Computed values

compound, space group, system, method, remark, result
CoNi₂S₄, No. 141, "substitutional Bi on the Co site, 1 in 4", PBE, -, substitution energy 2.29 eV
CrTiHfN3, Imm2, -, r²SCAN, -, energy of formation -1.58 eV per atom
GaAlIn₂O₆, No. 146, -, PBEsol, -, transverse speed of sound in a polycrystal 3.629 km/s; elastic Debye temperature 548.0 K
Al₄AsSb₃, No. 8, "(010) surface plane, 8.6 Å film", LDA, doubtful: it includes the strain energy of another functional's geometry, surface energy 0.72 J/m²